Computed values

[GGA-PBEsol] LiO8 [Cm] (remark: without LO-TO splitting): top zone-centre optical mode = 1510 cm⁻¹
[GGA-PBEsol] YSc2GaO [P4/mmm] (remark: without LO-TO splitting): top zone-centre optical mode = 490 cm⁻¹
[GGA-PBEsol] Rb2K3AgO2Te [Pmm2] (remark: without LO-TO splitting): top zone-centre optical mode = 538 cm⁻¹
[HSE] CdSiTeO6 [P312] (remark: without LO-TO splitting): top zone-centre optical mode = 766 cm⁻¹
[GGA-PBEsol] CaSn2Bi [P4/mmm] (remark: without LO-TO splitting): top zone-centre optical mode = 173 cm⁻¹
[r²SCAN] MgLaYAl [F-43m] (remark: without LO-TO splitting): top zone-centre optical mode = 219 cm⁻¹
[PET-OMat-S (machine-learned potential)] Pb3HgSe2Te2 [P3m1] (remark: without LO-TO splitting): top zone-centre optical mode = 143 cm⁻¹
[GGA-PBEsol] LiAuTe2 [P3m1] (remark: without LO-TO splitting): top zone-centre optical mode = 356 cm⁻¹